With PET-OMAD-S (machine-learned potential), we obtain for Cd₄Hg₂STe₅ (P3m1) (ε_biax = +2% in the (0001) plane, all other strains zero) an energy relative to the unstrained structure of 7.421 meV per atom and an average in-plane stress (tensile positive) of 1.743 GPa.
Calculations on CdHg2ZnS4 (Cm) with hybrid DFT (HSE06) yield a ΔHf of -0.55 eV atom⁻¹.